Calculations on the etch step F2(g) → F (on a further Si and a further Si) + F (on a further Si), with the surface's Si-Si parted (the first reaction of F2 near the Si-Si back bond of (*Si)SiF3; once the site has reacted with 2 F2; Ge in place of one of the site's Si neighbours) on Si(100)-(2×1):F with one F on each dimer atom (1.18 nm² supercell) with transition-state theory on RPBE//r2SCAN+rVV10 (remark: r2SCAN+rVV10 missed its lab check on barriers; another bond may react more easily; the saddle may be that of another motion) yield a log10 of the rate per vacant site in s⁻¹ for barrier crossing from the gas phase, 1 Torr and 25 °C of -2.7, a log10 of the rate per vacant site in s⁻¹ for barrier crossing from the gas phase, 1 Torr and 250 °C of -0.2 and a log10 of the rate per vacant site in s⁻¹ for barrier crossing from the gas phase, 1 Torr and 600 °C of 1.3.